Within r2SCAN, BaNiPuS3 (Cmcm, #63) is found to have a free-carrier plasma frequency of 0.83 eV, an RMS Fermi velocity of 1.15 ×10⁵ m/s, a ρ0 × λ of 104 ×10⁻¹⁶ Ω m², a minimum plasma frequency of 0.37 eV, a maximum plasma energy ħω_p of 1.21 eV and a best-axis ρλ of 49.9 ×10⁻¹⁶ Ω m².

VFe6Si5 (Immm) was studied in r2SCAN, where its largest sphere-integrated spin magnetic moment equals 0.70 Bohr magnetons and its energy of the most stable non-altermagnetic spin configuration with respect to the most stable altermagnetic one equals -27 meV per magnetic atom.

Within r2SCAN, MgPd4Ag3 (I4/mmm, #139) is found to have a free-carrier plasma frequency of 5.36 eV, an RMS Fermi velocity of 7.39 ×10⁵ m/s, a ρ0 × λ of 14.4 ×10⁻¹⁶ Ω m², a minimum plasma frequency of 5.33 eV, a maximum plasma energy ħω_p of 5.40 eV and a best-axis ρλ of 13.7 ×10⁻¹⁶ Ω m².

LiMn2ZrSe6 (P-3m1, #164) was studied in r2SCAN+rVV10, where its principal EFG component Vzz at the Li site equals 0.01 ×10²¹ V/m², its principal EFG component Vzz at the Mn site equals 0.24 ×10²¹ V/m², its asymmetry parameter of the electric field gradient at Mn equals 0.00, its magnitude of CQ(Mn) equals 1.95 MHz, its Mn NQR frequency ν_NQR (highest line) equals 0.586 MHz and its principal EFG component Vzz at the Zr site equals -3.05 ×10²¹ V/m².

Within r2SCAN, Mg2HfPd3 (P4/mmm, #123) is found to have a Fermi-level density of states g(EF) in the presence of SOC of 0.47 per eV per atom.

La3Mg2Au2Si4 (Immm, #71) was studied in r2SCAN, where its Fermi-level density of states equals 0.40 per eV per atom.

Within r2SCAN, MgWIr2 (P4/mmm, #123) is found to have an ε2 at 3 eV excluding the intraband (Drude) term of 18 and an ε2 at 5 eV excluding the intraband (Drude) term of 12.

Within r2SCAN+U, Mn3Cr3Ti2O16 (P1, #1) is found to have an electron DOS effective mass of 4.6 m₀, a NC (300 K) of 2.5e+20 per cm³, a separation between the lowest conduction band and the next one of the same spin of 0.11 eV, a separation between the spin-up and spin-down conduction band minima of 1.55 eV, an effective mass (holes) of 6.9 m₀ and a valence-band density-of-states effective mass of 6.5 m₀.